Computed values

Formula  Space group  System  Method  Remark  Result
interstitial O at the coincidence interface of tetragonal MoSi2(110) with TiN(001)  -  one solute atom per 1.06 nm², matched at 6:12 surface cells, rotated by 1.7°, TiN strained by 2.7% and -3.8%  DFT (PBEsol)  the same calculation in r2SCAN missed its lab check; an idealized interface, with no sites tried inside the TiN  Rice-Wang change in cleavage work per impurity atom (negative when embrittling), impurity left on the TiN side of the cleaved interface -0.55 eV
the aqueous cleavage of the Ge-O bond of Ge(OH)2F-OGe(OH)3 (a cluster model of GeO2) by F⁻  -  3 further explicit waters, etchant at 1 mol/L, associative path  LC-ωPBE-D3(BJ)/SMD//B3LYP-D4  this method missed its lab check  free energy of the pre-reaction complex with respect to the isolated reactants at 25 °C 5.1 kJ mol⁻¹; G(TS1) − G(separated reactants) for Ge–F formation at 25 °C 16.2 kJ mol⁻¹; Gibbs free energy of the first intermediate (adduct) relative to the separated reactants at 25 °C -18.6 kJ mol⁻¹; relative free energy of TS2 at 25 °C (Ge-O bond formation, separated reactants taken as zero) 12.8 kJ mol⁻¹; G_rel of intermediate 2 (adduct, 25 °C, reference: reactants at infinite separation) 1.8 kJ mol⁻¹; G_rel of the 3rd TS (2 H transfers, T = 25 °C, separated reactants as reference) 32.2 kJ mol⁻¹
SiCl3I_ad → SiCl2I_ad + Cl_ad on RhSi(011) (MnP-type, Si-terminated, axes b < a < c)  -  -  RPBE//rev-vdW-DF2  further bonds break past the saddle  energy of the activated complex relative to the reactant in the gas phase 0.70 eV
polar orthorhombic (Pca21) ZrO2 with Ga on 6.25% of the cation sites and compensating vacancies on 1.56% of the O sites  -  stress-free, one quasi-random Zr30Ga2O63 cell  r2SCAN+rVV10  -  density ρ 5.975 g/cm3; effective polar optical phonon frequency 279 cm-1
Al atom occupying an Ti site in amorphous Ti35Al15N50  -  mean of the per-site values  r2SCAN meta-GGA  a learned potential made the glass  Bader charge on the Al atom 2.44 e; VB(Al) 4.2 Å³; magnetic moment of Al 0.0 Bohr magnetons; d_min(Al–X), X = any neighbouring atom 1.88 Å
the reaction HCl* → Cl* + H* on Rh(111) precovered with 6.0 N per nm²  -  1.01 nm² cell  rev-vdW-DF2  the layer has a lower arrangement that the search missed; the layer rearranges into a lower form than its reference  breaking Cl-H bond distance at the TS 1.59 Å; rigid-slab imaginary frequency at the first-order saddle point, given as a positive number 397 cm-1; Bader charge on the adsorbate in the transition state (net) -0.11 e; zero-point vibrational energy correction to the forward reaction barrier -0.12 eV
In2O3(111) (bixbyite, Ia-3, fluorinated surface, 3.4 F/nm²)  -  reaction In* + pyridine(g) → In(py)* (py = pyridine) at a top In atom (originally bonded to 3 O and 3 F), periodic surface cell, 1.78 nm² in area  rev-vdW-DF2//r2SCAN+rVV10  not checked against measurements; a state may be metastable  ligand uptake energy (negative = exothermic) -0.58 eV
gaseous LaBr2⁻  -  singlet, anion of: lanthanum dibromide  ωB97X-D3(BJ)  -  harm. freq. (mode 1/3, ascending) 27 cm-1; harm. freq. (mode 2/3, ascending) 190 cm-1; harm. freq. (mode 3/3, ascending) 227 cm-1
O* + NH3* → OH* + NH2* on Si-terminated CoSi2(111)  -  -  harmonic transition-state theory on optB88-vdW//rev-vdW-DF2  the same calculation in rev-vdW-DF2 missed its lab check on barriers  log10 of the site-normalized backward rate constant in s⁻¹ at unit coverages, 300 °C 8.1
Sr2Nb5O9  P4/mmm  r2SCAN structure  r2SCAN + Boltzmann transport with a constant mean free path  this method missed its lab check; so anisotropic that a polycrystal's value can lie far from the mean  Hall carrier density at 295 K from the absolute value of the average Hall coefficient 1.93 ×10²² cm⁻³; Hall mobility per nm of mean free path at 295 K 1.08 cm² V⁻¹ s⁻¹
a-InGaO (In:Ga = 2:1)  -  Ga atom (bonded to 4 O; 3.17 Å from the defect) at an O vacancy holding one H (charge -1; as H on metal; the missing O was bonded to 2 In and 1 Ga; nearest metals In at 1.8 Å, In at 2.2 Å, Ga at 2.9 Å, Ga at 3.2 Å and Ga at 3.2 Å)  r2SCAN meta-GGA  such values missed their lab check; a learned potential made the glass; it may ionize in a larger cell; metals trap two of the electrons, and in HSE06 such forms are almost never as stable as charge +1  ⁷¹Ga quadrupolar coupling constant C_Q 27.0 MHz; asymmetry parameter η of the electric field gradient tensor 0.40
Re2Al  I4/mmm  Re on Al's site paired with one Al vacancy  r2SCAN + transition-state theory with r2SCAN vibrations  this method missed its lab check on diffusion in compounds; uses lower magnetic states in which it wasn't relaxed  log10 of the defect diffusivity in the basal plane in cm²/s at 300 °C -32.4
zinc-blende SiGe  F-43m  Ta on Si's site, an ordered alloy, in its lowest form at each charge  r2SCAN meta-GGA  not checked against measurements  P_min (q = +1, EF at VBM), lowest principal value of the elastic dipole tensor Pij (P > 0 for expansion) -10.7 eV; intermediate principal value of the elastic dipole tensor (positive = expansive) for charge state +1, Fermi level at the VBM -0.1 eV; largest principal elastic dipole component, q = +1, Fermi level referenced to and set at the VBM (positive sign for lattice dilation) 7.4 eV
gas-phase dissociative electron attachment e⁻ + GaMe3(OH2) → GaMe2(OH2)⁻ (as loosely held pieces) + CH3  -  -  CCSD(T)//ωB97X-D3(BJ)  not checked against measurements  thermochemical threshold Eth(0 K) 2.17 eV
rock-salt HfN  -  geometry optimized at the r²SCAN level  DFT (PBEsol)  -  G/A (ballistic) across (001) 1.07 ×10¹⁵ S/m²; G/A (ballistic) across (110) 1.16 ×10¹⁵ S/m²; G/A (ballistic) across (111) 1.20 ×10¹⁵ S/m²
bare Cu(111)  -  etch step CF4(g) → CF3 (on 1 Cu) + F (on 3 Cu) (CF4 breaking its C-F bond), 0.88 nm² cell  r2SCAN+rVV10  -  q_Bader(Cu, reacting atom) at the TS 0.13 e; q_Bader(C, reacting atom) at the TS 2.20 e; q_Bader(F, reacting atom) at the TS -0.67 e